DFT results

AlSi (I4/mmm, no. 139) by r2SCAN → magnetization M 0.0 Bohr magnetons per atom
α-BBO by r²SCAN+rVV10 → magnetization M 0.0 Bohr magnetons per atom